Simulation summary

Calculations on Fr2AgInCl6 (Fm-3m, cubic) with DFT-r2SCAN yield a conduction-band effective mass of 0.30 m_e. Calculations on AlGa5N6 (R3, rhombohedral) with GAM yield a conduction-band effective mass of 0.19 m_e. Calculations on Cs2PtP2 (Cmcm, orthorhombic) with DFT-PBEsol yield a conduction-band effective mass of 0.61 m_e. With DFT-r2SCAN, we obtain for CsSnAlF6 (P1) (remark: doubtful) a conduction-band effective mass of 0.94 m_e. With LAK, we obtain for Ba2ScTaO6 (P4/mmm) a conduction-band effective mass of 0.66 m_e. Calculations on RbAg3Te2 (P-3m1, trigonal) with rMS-RPBEl yield a conduction-band effective mass of 0.52 m_e. With DFT-r2SCAN, we obtain for MgCdZn2Te3S (Cm) a conduction-band effective mass of 0.15 m_e. Calculations on AlSc3GaN5 (R3m, rhombohedral) with DFT-r2SCAN yield a conduction-band effective mass of 0.38 m_e. With DFT-r2SCAN, we obtain for Ca2HgF6 (Immm, orthorhombic) a conduction-band effective mass of 0.70 m_e. Calculations on LuTlSSe (P-6m2, hexagonal) with DFT-r2SCAN yield a conduction-band effective mass of 0.40 m_e. Calculations on Al3As2P (P3m1, trigonal) with DFT (LDA) yield a conduction-band effective mass of 0.31 m_e. Calculations on CuAlF6 (R-3) with HISS yield a conduction-band effective mass of 3.25 m_e. Calculations on NaLi2BiBr6 (R-3, rhombohedral) with DFT-HSE06 yield a conduction-band effective mass of 0.81 m_e. Calculations on Al4Se3SCl4 (P3m1, trigonal) with rSCAN yield a conduction-band effective mass of 0.34 m_e. Calculations on Ga4Se2Te3S (P1) with BLYP yield a conduction-band effective mass of 0.17 m_e. With DFT-r2SCAN, we obtain for SrMgAsH (P3m1, trigonal) (remark: doubtful: two programs disagree under PBEsol) a conduction-band effective mass of 0.34 m_e. Calculations on ordered Cd0.25Mg0.75O (R3m, rhombohedral) with DFT-r2SCAN yield a conduction-band effective mass of 0.38 m_e. Calculations on Li5PO (P4/mmm, tetragonal) with DFT-PBEsol yield a conduction-band effective mass of 0.47 m_e. With DFT-PBEsol, we obtain for NbV3O10 (P1, triclinic) a conduction-band effective mass of 1.02 m_e. Calculations on Ga2AlB2N5 (Imm2) with r2SCAN+rVV10 yield a conduction-band effective mass of 0.44 m_e. Calculations on La2ZnO4 (I4/mmm, tetragonal) with DFT-HSE06 yield a conduction-band effective mass of 0.35 m_e. Calculations on BeCuAgSnTe4 (I-4) with LMBJ yield a conduction-band effective mass of 0.23 m_e. Calculations on BiSbNb2O8 (I-4, tetragonal) with MS-B86bl yield a conduction-band effective mass of 0.95 m_e. With DFT-r2SCAN, we obtain for Na2CdSnSe4 (I-4) a conduction-band effective mass of 0.26 m_e.